Formula, Symmetry, System, Method, Result, expt.
Ba5OSe4, Immm, -, r2SCAN, softest optical mode frequency at q = 0 (negative if unstable) -120.7 cm-1; mean high-frequency relative permittivity 4.730; long-wavelength refractive index n_∞ averaged over polarisation directions 2.175, -
IrNi7, Fm-3m, -, PET-OMat-S (machine-learned potential), softest optical mode frequency at q = 0 (negative if unstable) 104.0 cm-1, -
Ca2 Sr1 Te3, P-3m1, -, PBEsol, "softest optical mode frequency at q = 0 (negative if unstable) 68.91 cm-1; mean high-frequency relative permittivity 6.669; κ_l,avg (300 K) 5.835 W m⁻¹ K⁻¹; κ_L perpendicular to c at 300 K 5.716 W m⁻¹ K⁻¹; lattice contribution to the c-axis thermal conductivity at 300 K 6.074 W m⁻¹ K⁻¹; directionally averaged lattice thermal conductivity at 300 K without isotope scattering 6.015 W m⁻¹ K⁻¹", -
cubic AlP, -, uniaxial strain ∥ [111]: +3.6%, LDA, softest optical mode frequency at q = 0 (negative if unstable) 420.2 cm-1; mean high-frequency relative permittivity 8.410; long-wavelength refractive index n_∞ averaged over polarisation directions 2.900; refractive index difference n_e − n_o 0.054, "unstrained AlP (F-43m): refractive index 3.03 (near band-gap wavelength); unstrained AlP (zinc-blende, F-43m): electronic permittivity 7.5"
Tl2MoO2S2, C2/c, -, PBEsol, softest optical mode frequency at q = 0 (negative if unstable) 20.35 cm-1; mean high-frequency relative permittivity 5.695; long-wavelength refractive index n_∞ averaged over polarisation directions 2.386, -
Al1 Nb1 Rh2, P4/mmm, -, r2SCAN, softest optical mode frequency at q = 0 (negative if unstable) 132.7 cm-1, -
Ga1 In1 P1 Sb1, Pmm2, uniaxial strain ∥ [100]: +1.5%, PBEsol, softest optical mode frequency at q = 0 (negative if unstable) 29.78 cm-1, -
Ge1 Sc1, Cmcm, (001) plane strained biaxially by +1.6%, HSE06, softest optical mode frequency at q = 0 (negative if unstable) 110.3 cm-1, -
ordered Mg0.8Zn0.2O, I4/m, -, LDA, softest optical mode frequency at q = 0 (negative if unstable) 206.0 cm-1, -
Pt2 Se4 Te2 Zr1, P-3m1, -, r2SCAN+rVV10, softest optical mode frequency at q = 0 (negative if unstable) 24.29 cm-1, -
ordered Mg0.75Cd0.25Se, P-4m2, -, PBEsol, softest optical mode frequency at q = 0 (negative if unstable) 44.35 cm-1, -
Cd1 Hg4 S3 Te2, R3m, lattice parameters set to MgHg4S3Te2 values, PET-MAD-S 1.6 (machine-learned potential), softest optical mode frequency at q = 0 (negative if unstable) 16.29 cm-1, -
ordered Sn0.5Si0.5As, I-42d, -, LDA, softest optical mode frequency at q = 0 (negative if unstable) 38.37 cm-1, -
Mo1 Nb2, Cmcm, -, r2SCAN, softest optical mode frequency at q = 0 (negative if unstable) 133.8 cm-1, -
SiGe4C, P3m1, -, PBEsol, softest optical mode frequency at q = 0 (negative if unstable) 62.32 cm-1, -
Mo1 O4 Pt1, I41md, -, PBEsol, softest optical mode frequency at q = 0 (negative if unstable) 109.2 cm-1, -